Simulation summary

Compound & Symmetry & System & Method & Remark & Result \\
\hline
Hg$_{3}$SnSe$_{4}$(010) surface & No. 31 & 15.0 Å thin film & r2SCAN+D3(BJ)+SOC & doubtful: it includes the strain energy of another functional's geometry & surface energy 0.2 J/m2 \\
PuPt2Si2 & P4/nmm & - & OFR2 & not the ground state; doubtful: it includes the strain energy of another functional's geometry & formation energy -1.0 eV/atom \\
Ta2NbRu & Fm-3m & (110) surface, 13.5 Å film & r2SCAN+SOC & - & density of states within about 0.2 eV of the Fermi level 0.730 states/eV per atom \\
Sc2Ti3Mn3P4 & Pmm2 & - & LDA & - & density of states within about 0.4 eV of the Fermi level 0.676 states/eV per atom; spin polarisation near the Fermi level 6.95 %; largest spin moment on one atom 3.169 μB \\
indium(I) sulfide(10$\bar{1}$0) surface & No. 157 & 17.1 Å thin film & LDA & - & electron affinity 4.2 eV \\
Sr$_{4}$N$_{2}$HBr & No. 166 & oxygen replacing nitrogen (ON), site fraction 1/8 & HSE & - & theoretical widest gap near the Fermi level 2.529 eV; theoretical gap between filled and empty levels 0.000 eV \\
Zn$_{5}$Hf$_{4}$Sc(110) surface & No. 123 & 9.2 Å thin film & GGA-PBEsol & - & theoretical band gap 0.0 eV \\
TiHfIn$_{4}$Se$_{6}$ & No. 6 & - & GGA-PBEsol & doubtful: it includes the strain energy of another functional's geometry & energy of mixing from In2TiSe3 and In2HfSe3 in the P21/m structure 1.917 meV/atom \\